Computed values

With CCSD(T) with measured sublimation enthalpies and rev-vdW-DF2's formation energy of the solid, we obtain for the reaction Nb(CH₃)₃Cl₂(gas) + 9/4 SiH₃CH₃(gas) ⟶ NbSi₂(solid) + 1/4 SiCl₂(gas) + 21/4 CH₄(gas) + 3/2 HCl(gas) a reaction enthalpy at 298 K of -4.34 eV.
With HSE06 hybrid DFT, we obtain for the Al-Al pair (AlZr–AlZr) in monoclinic zirconia (charge-state-specific ground-state geometry) (remark: its two charges lie on unlike sites or axes; not checked against measurements) a transition level above the valence band top at a hydrostatic volume change of -1.5% (0/-2) of 1.884 eV, a transition level above the valence band top at a hydrostatic volume change of +1.5% (0/-2) of 1.846 eV, a transition level above the valence band top at -2% biaxial strain in the (001) plane (0/-2) of 2.036 eV, a transition level above the valence band top at +2% biaxial strain in the (001) plane (0/-2) of 1.756 eV, a transition level above the valence band top at -1% strain under uniaxial stress along [100] (0/-2) of 1.899 eV and a transition level above the valence band top at +1% strain under uniaxial stress along [100] (0/-2) of 1.810 eV.
With DFT (PBEsol), we obtain for the band of the umbrella of CH3 bonded to O (one mode per cell) at the reacting site before the step OMe* + H* → MeOH (earlier: MeOH dissociates at a bond to H) on Mo(110) (clean) (computational cell 1.1 nm² in area) (remark: such values missed their lab check in r2SCAN+rVV10) a harmonic wavenumber of 1379 cm-1.
With HSE06 hybrid DFT, we obtain for near-interface Ga vacancy in a pseudomorphic Al₀.₂₅Ga₀.₇₅N/GaN(0001) heterostructure (1.0 Å into the Al₀.₂₅Ga₀.₇₅N from interface 2, the N-face (0001̄) of GaN against Al₀.₂₅Ga₀.₇₅N, site bonded to 4 N) (remark: one site in one model; this method missed its lab check) a vertical level above valence band of GaN (charge -2 to -3) of 2.87 eV, a relaxation energy after the vertical transition (charge -2 to -3) of 0.74 eV, a vertical level above valence band of GaN (charge -3 to -2) of 1.59 eV, a relaxation energy after the vertical transition (charge -3 to -2) of 0.55 eV and a mass-weighted displacement ΔQ between the charge states (-2/-3) of 1.7 amu^½ Å.
With LAK on r2SCAN geometries, we obtain for an In atom (neighbours O at 2.16, 2.20, 2.21, 2.21, 2.24 and 2.34 Å; nearest metal Ga at 3.05 Å; 6.21 Å from the defect) at an O vacancy holding one H (charge 0; as H on metal; the missing O was bonded to 1 In and 2 Ga; nearest metals In at 2.1 Å, Ga at 2.1 Å, Ga at 2.2 Å, Ga at 3.1 Å and In at 3.4 Å) in In-Ga-O in the amorphous phase (In:Ga at. ratio 1:1) (remark: not checked against measurements; a learned potential made the glass; the isotropic part lacks core polarization; this form is never the stable one in HSE06) an isotropic ¹¹⁵In hyperfine coupling of 103 MHz, a principal ¹¹⁵In hyperfine value (smallest in size) of 100 MHz, a principal ¹¹⁵In hyperfine value (middle in size) of 100 MHz and a principal ¹¹⁵In hyperfine value (largest in size) of 107 MHz.
Calculations on Sr/Mo co-doped tetragonal HfO₂ (P42/nmc) with 6.25% Sr and 6.25% Mo on the cation sites (stress-free, Hf₂₈Sr₂Mo₂O₆₄ SQS supercell, one configuration) with r2SCAN+rVV10 (remark: this method missed its lab check; the tetragonal cell is distorted, and is tetragonal only on average) yield an energy relative to the polar Pca21 phase of -7.0 meV per formula unit.
Calculations on Sc in place of one Cu atom 4.1 Å below the Cu(111) surface with RPBE on rescaled rev-vdW-DF2 geometries (remark: the same calculation in rev-vdW-DF2 missed its lab check on pure metals) yield a substitution energy (Sc taken from solid Sc, Cu returned to solid Cu) of -0.17 eV.
With RPBE on r2SCAN geometries, we obtain for a neutral Al vacancy (VAl) in platinum dialuminide (Fm3̄m, no. 225) (remark: not checked against measurements) a formation energy (against bulk Al) of 2.12 eV.
With rev-vdW-DF2, we obtain for a bilayer of MoSiGeN4 (N-Si-N-Mo-N-Ge-N from the bottom) on MoSiGeN4 (N-Ge-N-Mo-N-Si-N from the bottom) sliding from AbBcBbA BaAcAaB to AbBcBbA CbBaBbC stacking (stacking sequence read from the bottom up, capital letters denote anions) (remark: not checked against measurements) a lattice constant (fixed at the lone layer's) of 2.955 Å and a peak interlayer shear stress (out of AbBcBbA BaAcAaB stacking) of 1292 MPa.
With r2SCAN meta-GGA, we obtain for B3-type GaN with cation-site occupancies of 4.17% Sr and 4.17% Sn (stress-free, Ga₄₄Sr₂Sn₂N₄₈ SQS supercell, one configuration) (remark: not checked against measurements) a lattice constant a of 4.560 Å.
Calculations on the N_O substitutional defect near the SiO₂/Al₀.₂₅Ga₀.₇₅N interface, polar-face model (SiO₂/Al₀.₂₅Ga₀.₇₅N interface #2 (N-polar, (0001̄)), 2.5 Å on the amorphous SiO₂ side, bonded to 2 Si) with HSE06 hybrid DFT (remark: one site in one model; this method missed its lab check) yield an isotropic N-14 hyperfine coupling of the atom with the most spin (charge state 0) of 35.0 MHz.
Calculations on Fe at an interstitial site (Feᵢ) in magnesium aluminate spinel with r2SCAN meta-GGA yield a Bader charge of the Fe atom (defect charge +3) of 1.82 e, a Bader charge of the Fe atom (defect charge +2) of 1.32 e, a Bader charge of the Fe atom (defect charge +1) of 0.72 e, a Bader charge of the Fe atom (defect charge 0) of -0.10 e and a Bader charge of the Fe atom (defect charge -1) of -0.68 e.
Calculations on a free-standing 1.1 nm thick (100) film of TaN (Fm-3m) (5 atomic layers, 300 K, current along [001]) with RPBE on rescaled r2SCAN geometries (remark: not checked against measurements) yield a ballistic conductance per width of 14.4 G₀/nm, a ballistic conductance per cross-sectional area of 1.00 ×10¹⁵ S/m², a ratio to the bulk's ballistic conductance per area of 0.690 and a ratio to the bulk's conductivity (at the same constant relaxation time) of 0.479.
With ωB97X-D3(BJ), we obtain for the gas-phase protolysis RuCl3I + HI → RuCl2I2 + HCl (remark: a ground state's spin is unsure) a Ru-Cl distance (reacting bond in the first reactant) of 2.16 Å, a Ru-Cl Mayer bond order (reacting bond in the first reactant) of 1.09 and a Hirshfeld charge on the Ru in the first reactant of 0.44 e.
Calculations on the Si-Zr pair (SiHf–ZrHf) in ferroelectric orthorhombic hafnium oxide (charge +1, spin 1/2, about C1 symmetry, nucleus: Hf with 7 O at 2.10 to 2.24 Å, 3.62 Å from the atom with the most spin) with DD-PBE0 on HSE06 geometries (remark: the electron may be partly the host's own; the isotropic part lacks core polarization) yield an isotropic ¹⁷⁷Hf hyperfine coupling a of -8.07 MHz and an axial ¹⁷⁷Hf hyperfine coupling b (A∥ = a + 2b) of 0.23 MHz.
Calculations on the intermediate in the aqueous cleavage of the Si-H bond of SiH2(SiH3)-H (a cluster model of silicon) by F⁻ with NH4⁺ (3 further explicit waters, etchant at 1 mol/L, its parts already together, associative path; at this point: adduct) with B3LYP-D4/C-PCM yield a Si-H distance (bond to the leaving group) of 1.492 Å, a Si-F distance (new bond) of 1.966 Å and an angle between the new bond and the bond to the leaving group of 85 degrees.